Simulation summary

| crystal | space group | method | powder d_eff [pm/V] | max. d_SHG (all polarizations parallel) [pm/V] | Miller coefficient [pm/V] |
|---|---|---|---|---|---|
| N₂TiZn | I4̄2d | r2SCAN | 39.2 | 53.5 | 0.149 |
| AgZn2AlS4 | I-42m | r2SCAN | 6.10 | 8.33 | 0.071 |
| AlScSe₃ | Ama2 | r2SCAN | 7.65 | 13.7 | 0.064 |
| Ag₂BeSe₄Si | I4̄ | r2SCAN | 20.7 | 28.2 | 0.102 |
| AgGaS2 | Pna21 | r2SCAN | 9.18 | 19.8 | 0.068 |
| AsSr | P6̄2m | r2SCAN | 2.75 | 3.98 | 0.011 |
| N₂O₃Zr₃ | Cmc2₁ | r2SCAN | 4.42 | 6.47 | 0.050 |
| Ge₅Si₁₁ | P1 | r2SCAN | 0.92 | 1.69 | 0.001 |